Calculated properties

ZnRu2Y3 (space group P4/mmm, tetragonal), (110)-oriented surface, 7.2 Å thick film
functional: HSE06 hybrid DFT
density of states within about 0.2 eV of the Fermi energy: 0.697 states/eV per atom

Fe3W (space group Pm-3m, cubic)
functional: LDA (VWN)
density of states within about 0.2 eV of the Fermi energy: 1.315 states/eV per atom
average band velocity magnitude at EF: 2.737 10⁵ m/s
spin polarisation near the Fermi level: -26.06 %
largest on-site spin moment: 0.446 Bohr magnetons

InMg5 (space group R32, rhombohedral)
functional: MS1
density of states within about 0.2 eV of the Fermi energy: 0.414 states/eV per atom

ordered In0.25Ga0.75 (space group I4/mmm, tetragonal), (100)-oriented surface, 4.1 Å thick film
functional: HISS
remark: doubtful
density of states within about 0.2 eV of the Fermi energy: 0.337 states/eV per atom

Al3Pd2Sc3Si (space group P-62m, hexagonal), (10-10)-oriented surface, 6.1 Å thick film
functional: WC
remark: doubtful
density of states within about 0.2 eV of the Fermi energy: 0.790 states/eV per atom

Ag3RuSc4 (space group P4/mmm, tetragonal)
functional: r2SCAN meta-GGA
density of states within about 0.2 eV of the Fermi energy: 0.680 states/eV per atom

Ni5GeS2 (space group I4/mmm), sheet, 1 layer
functional: r2SCAN meta-GGA
density of states within about 0.2 eV of the Fermi energy: 0.617 states/eV per atom

Ga4Rh5Ta (space group P4/mmm, tetragonal)
functional: GGA-PBEsol
density of states within about 0.2 eV of the Fermi energy: 0.346 states/eV per atom
Hill-averaged shear modulus GH: 89.57 GPa
VRH-averaged elastic modulus E: 237.2 GPa
C11: 346.7 GPa
C12: 150.3 GPa
C13: 177.4 GPa

AlAg (space group C2/m, monoclinic), (100)-oriented surface, 12.2 Å thick film
functional: r2SCAN+D3(BJ)+SOC
density of states within about 0.2 eV of the Fermi energy: 0.362 states/eV per atom

NiRu3Y4 (space group I4/mmm, tetragonal), (100)-oriented surface, 7.1 Å thick film
functional: r2SCAN meta-GGA
remark: doubtful
density of states within about 0.2 eV of the Fermi energy: 0.996 states/eV per atom

PdFeSb4 (space group P21/c, monoclinic), (001)-oriented surface, 9.6 Å thick film
functional: GGA-PBEsol
density of states within about 0.2 eV of the Fermi energy: 0.522 states/eV per atom

ScHfNi, (001) film, about 8 Å thick (on the ordered crystal's own axes), with Ti for the outermost Sc
functional: GGA-PBEsol
density of states within about 0.2 eV of the Fermi energy: 1.211 states/eV per atom
spin polarisation near the Fermi level: 14.97 %
largest on-site spin moment: 0.555 Bohr magnetons

ZnPd2V (space group P4/mmm, tetragonal), (110)-oriented surface, 7.7 Å thick film
functional: GGA-PBEsol
density of states within about 0.2 eV of the Fermi energy: 0.678 states/eV per atom
spin polarisation near the Fermi level: 7.06 %
largest on-site spin moment: 1.047 Bohr magnetons

SnNi (space group P6/mmm, hexagonal), (10-11)-oriented surface, 11.4 Å thick film
functional: SG4
density of states within about 0.2 eV of the Fermi energy: 0.630 states/eV per atom

AlCrZrC (space group P-6m2, hexagonal)
functional: r2SCAN meta-GGA
density of states within about 0.2 eV of the Fermi energy: 0.368 states/eV per atom
spin polarisation near the Fermi level: 4.06 %
largest on-site spin moment: 2.109 Bohr magnetons

Ir3Hf2Mg (space group P4/mmm, tetragonal), (110)-oriented surface, 4.4 Å thick film
functional: r2SCAN meta-GGA
density of states within about 0.2 eV of the Fermi energy: 0.551 states/eV per atom